When Si on Ga's site near the interface of SiO2 on the polar faces of GaN (3.3 Å into the GaN from interface 1, the Ga face, (0001), of GaN against SiO2, at a site bonded to 4 N) is calculated with TASK (remark: one site in one model; the same calculation in HSE06 missed its lab check), the Et − Ev (+1/0), GaN is 2.36 eV. We ran DFT-r2SCAN on an N vacancy near the interface of Si3N4 on polar GaN surfaces (6.0 Å into the GaN from interface 2 (N-face (000-1) GaN against Si3N4), site bonded to 4 Ga) (remark: one site in one model; one charge is only metastable; the same calculation in HSE06 missed its lab check) and found that its Et − Ev (+3/+2), GaN is -0.11 eV, its Et − Ev (+3/+1), GaN is -0.10 eV, its Et − Ev (+2/+1), GaN is -0.09 eV and its Et − Ev (0/-1), GaN is 2.47 eV. We ran DFT-HSE06 on an interface-adjacent O interstitial in the Al2SiO5/GaN(0001) heterostructure (3.1 Å into the amorphous Al2SiO5 from interface 2, the N face, (000-1), of GaN against Al2SiO5, bonded to 1 Al + 1 O at charge +1, bonded to 1 Al + 1 Si at charge -2) (remark: one site in one model; includes a wider rearrangement of the stack; the defect moves or rebonds away from this site; this method missed its lab check) and found that its Et − Ev (0/-2), GaN is 1.90 eV, its E_CBM(GaN) − ε(0/-2) is 1.31 eV, its (0/-2) charge transition level above the a-Al2SiO5 VBM is 2.80 eV and its trap depth below the conduction band of amorphous Al2SiO5, 0/-2 transition is 2.91 eV. We ran DFT-HSE06 on an O vacancy near the interface of HfO2 on GaN(0001) (4.7 Å into the amorphous HfO2 from interface 2, the N face, (000-1), of GaN against HfO2, at a site bonded to 3 Hf) (remark: one site in one model; one charge is only metastable; this method missed its lab check) and found that its Et − Ev (+1/0), GaN is 3.24 eV, its E_CBM(GaN) − ε(+1/0) is -0.03 eV, its (+1/0) charge transition level above the a-HfO2 VBM is 4.16 eV and its trap depth below the conduction band of amorphous HfO2, +1/0 transition is 1.40 eV. We ran DFT-r2SCAN on C on Ga's site near the interface of Al2O3 on GaN(0001) (3.3 Å into the GaN from interface 1, the Ga face, (0001), of GaN against Al2O3) (remark: one site in one model; one charge is only metastable; includes a wider rearrangement of the stack; involves a charge at which the stack's own anions bond to each other; an unsure charge correction; the same calculation in HSE06 missed its lab check) and found that its Et − Ev (+5/+4), GaN is -0.75 eV.